Computed values

Crystal & Space group & Functional & Result \\
\hline
Ba4FePu3O12 & P-1 & r2SCAN+U & d_NN(Fe–O) 2.06 Å; d_NN(Pu–O) 2.12 Å; d_NN(Ba–O) 2.79 Å \\
AmO9P3 & C2221 & DFT (r2SCAN) & d_NN(P–O) 1.48 Å; d_NN(Am–O) 2.36 Å \\
CaNiGaSi & R3m & DFT (r2SCAN) & d_NN(Ni–Si) 2.30 Å; d_NN(Ni–Ga) 2.51 Å; d_NN(Ca–Si) 3.06 Å \\
Ca3Ni7In2 & R-3m & DFT (r2SCAN) & minimum Ni–Ni interatomic distance 2.43 Å; d_NN(Ni–In) 2.59 Å; d_NN(Ca–Ni) 2.95 Å; d_NN(Ca–In) 3.06 Å \\
CdFePa2O8 (cadmium iron protactinium oxide) & I-4 & DFT (r2SCAN) & d_NN(Fe–O) 1.81 Å; d_NN(Pa–O) 2.14 Å; d_NN(Cd–O) 2.18 Å \\
ScCo2Si4 & Pnma & DFT (r2SCAN) & d_NN(Co–Si) 2.27 Å; d_NN(Sc–Si) 2.68 Å \\
Sr2Ag3Ga intermetallic & Pmm2 & DFT (r2SCAN) & d_NN(Ag–Ga) 2.63 Å; minimum Ag–Ag interatomic distance 2.78 Å; d_NN(Sr–Ag) 3.31 Å; d_NN(Sr–Ga) 3.35 Å \\
KO5Rb3Sb2 & Cm & DFT (r2SCAN) & d_NN(Sb–O) 1.91 Å; d_NN(K–O) 2.63 Å; d_NN(Rb–O) 2.83 Å \\
Na2PTe3 & C2/m & r2SCAN+rVV10 & minimum P–P interatomic distance 2.33 Å; d_NN(P–Te) 2.43 Å; d_NN(Na–Te) 3.15 Å \\
CdS & Pmmn & r2SCAN+rVV10 & d_NN(Cd–S) 2.50 Å \\
Ca4BiAsBr2 & P2/m & r2SCAN+rVV10 & d_NN(Ca–As) 2.91 Å; d_NN(Ca–Bi) 3.04 Å; d_NN(Ca–Br) 3.18 Å \\
Tl2Mn2Cl7 (thallium manganese chloride) & C2/m & r2SCAN+U+rVV10 & d_NN(Mn–Cl) 2.31 Å; d_NN(Tl–Cl) 3.05 Å \\
Ba2CaCu3F14 & C2/c & DFT (r2SCAN) & d_NN(Cu–F) 1.87 Å; d_NN(Ca–F) 2.26 Å; d_NN(Ba–F) 2.64 Å \\
TiIrAu intermetallic & C2/m & DFT (r2SCAN) & d_NN(Ti–Ir) 2.54 Å; d_NN(Ti–Au) 2.82 Å \\
Mg5PdIn2Ga2 & P4/mbm & DFT (r2SCAN) & d_NN(Mg–Pd) 2.72 Å; d_NN(Mg–Ga) 2.75 Å; d_NN(In–Ga) 2.85 Å \\
AsI & C2/m & r2SCAN+rVV10 & minimum As–As interatomic distance 2.53 Å; d_NN(As–I) 2.85 Å \\
CsRb2BiCl6 & P21/c & r2SCAN+rVV10 & d_NN(Bi–Cl) 2.71 Å; d_NN(Rb–Cl) 3.22 Å; d_NN(Cs–Cl) 3.31 Å \\
Ta2NbMoS8 (tantalum niobium molybdenum sulfide) & Pmm2 & r2SCAN+rVV10 & d_NN(Mo–S) 2.43 Å; d_NN(Ta–S) 2.45 Å; d_NN(Nb–S) 2.47 Å \\
Y3RhAg2In3 intermetallic & P-62m & DFT (r2SCAN) & d_NN(Rh–In) 2.78 Å; d_NN(Ag–In) 2.93 Å; d_NN(Y–Rh) 3.06 Å \\
CuCrTiS4 (copper chromium titanium sulfide) & P2/m & DFT (r2SCAN) & d_NN(Ti–S) 2.37 Å; d_NN(Cu–S) 2.39 Å; d_NN(Cr–S) 2.40 Å \\
LaRhPdAs2 (lanthanum rhodium palladium arsenide) & P4/nmm & DFT (r2SCAN) & d_NN(Rh–As) 2.45 Å; d_NN(Pd–As) 2.60 Å; d_NN(La–As) 3.29 Å \\
AuCaSeTe2Y & Cmcm & r2SCAN+rVV10 & d_NN(Au–Se) 2.67 Å; d_NN(Au–Te) 2.73 Å; d_NN(Y–Se) 2.96 Å; d_NN(Ca–Se) 3.01 Å \\
C10H26Cl2N6NiO8 & P-1 & r2SCAN+rVV10 & d_NN(H–Cl) 2.12 Å \\
CaLaSi3 & Cmcm & DFT (r2SCAN) & minimum Si–Si interatomic distance 2.32 Å; d_NN(Ca–Si) 3.07 Å; d_NN(La–Si) 3.23 Å \\